Simulation summary

| compound | case | method | remark | kinetic energy of the retained atoms at the end of the 533 fs run [eV] | ΔPE at the last time step (533 fs) [eV] | accumulated damping loss E_damp to the surrounding solid at the last time step (t = 533 fs) [eV] |
|---|---|---|---|---|---|---|
| CH3-functionalized amorphous SiO2 (4.1 Si-CH3 per nm²) | one impact of a neutral 25 eV Xe atom, normal incidence, aimed 0.1 Å from the highest Si atom, on a line passing 1.28 Å from H 1.7 Å above the top and 1.40 Å from C 0.8 Å above the top, slab at 0 K | r2SCAN molecular dynamics | the total energy wasn't well conserved; one trajectory, not a mean; a learned potential made the glass | 4.79 | 5.43 | 14.73 |